* pristine aluminum (111) substrate, surface Al atom (bonded to 6 Al, and to Cl and Zr of the adsorbate; 0.3 Å above the adsorbate-free surface's top heavy atom; one of 2 alike) beside intact adsorbed ZrCl4, coverage = 0.91/nm2: RPBE ΔSCF on r2SCAN+rVV10 geometries (remark: its lab check passed, but had no case like this) core-level Al 2p3/2 binding energy (from the Fermi level, calibrated to one measured line) 73.13 eV, core-level Al 2p3/2 binding-energy shift (relative to the substrate's own line) 0.49 eV